Ca₁₆Bi₃₁AsO₆₄ in Cm / r2SCAN+rVV10 / net magnetization 0.00 μ_B/atom
BaAu₁₁Ga in C2/m / DFT-r2SCAN / net magnetization 0.00 μ_B/atom
Co7Pd24Pb in Pm-3m / DFT-r2SCAN / net magnetization 0.69 μ_B/atom
Nd2MgNi2 in P4/mbm / DFT-r2SCAN (remark: 4f moments left out) / net magnetization 0.00 μ_B/atom
hexagonal Ni2In in P63/mmc / DFT-r2SCAN / net magnetization 0.00 μ_B/atom
BiScTe₃ in R3m / vdW-DF-cx / net magnetization 0.00 μ_B/atom
Nb4CoSi in P4/mcc / DFT-r2SCAN / net magnetization 0.00 μ_B/atom
RhSbSe in P2₁3 / DFT-HSE06 / net magnetization 0.00 μ_B/atom
K₆PdSn₂ in R3̄m / DFT-r2SCAN / net magnetization 0.00 μ_B/atom
Rh₂HfSn in I4/mmm / DFT-r2SCAN / net magnetization 0.00 μ_B/atom
Cu₂BeGeS₄ in I4̄ / r2SCAN+rVV10 / net magnetization 0.00 μ_B/atom
Ca₇PdF₁₆ in R3̄m / PBE0 (remark: the magnetic order is undecided) / net magnetization 0.08 μ_B/atom
orthorhombic YF3 in Pnma / DFT-r2SCAN / net magnetization 0.00 μ_B/atom
RhZr₃₂Te₃₁ in Cm / DFT-r2SCAN (remark: the magnetic order is undecided) / net magnetization 0.01 μ_B/atom
chalcopyrite CuGaSe2 in I-42d / HSE06+D3 / net magnetization 0.00 μ_B/atom
Sc3InO6 in R-3 / r2SCAN+rVV10 / net magnetization 0.00 μ_B/atom
Na2InAlS4 in I-4 / r2SCAN+rVV10 / net magnetization 0.00 μ_B/atom
BaSrHfZrO₆ in F4̄3m / DFT-r2SCAN / net magnetization 0.00 μ_B/atom
PdCu₅Ga₂ in Pbam / DFT-r2SCAN / net magnetization 0.00 μ_B/atom
Mg₃₂MnPt₁₆Sn₁₅ in Fmm2 / DFT-r2SCAN (remark: the magnetic order is undecided) / net magnetization 0.07 μ_B/atom
CuTe₂I in P2₁/c / r2SCAN+rVV10 / net magnetization 0.00 μ_B/atom
Hf₃Zr₂Ni₂ in C2/c / DFT-r2SCAN / net magnetization 0.00 μ_B/atom
CrAl₁₅Sb₁₂As₄ in R3m / HSEsol / net magnetization 0.00 μ_B/atom
AlCl3 in C2/m / r2SCAN+rVV10 / net magnetization 0.00 μ_B/atom
ZnMnSn₂O₆ in R3 / DFT-r2SCAN / net magnetization 0.00 μ_B/atom
Pb₈Zr₇MoO₂₄ in Pm3̄m / r2SCANh / net magnetization 0.00 μ_B/atom
CaYO2(O2) in Cm / DFT-r2SCAN / net magnetization 0.00 μ_B/atom
CrPd₁₆Si₁₅ in Cm / DFT-r2SCAN / net magnetization 0.00 μ_B/atom
Mg₃Rh₂Hg in P4/mmm / DFT-r2SCAN / net magnetization 0.00 μ_B/atom
PdSn2 in Pnnm / DFT-r2SCAN / net magnetization 0.00 μ_B/atom
Bi4WSi5O18 in Pm / DFT-r2SCAN / net magnetization 0.00 μ_B/atom
ZnIn₂GeN₄ in Pc / r2SCAN+rVV10 / net magnetization 0.00 μ_B/atom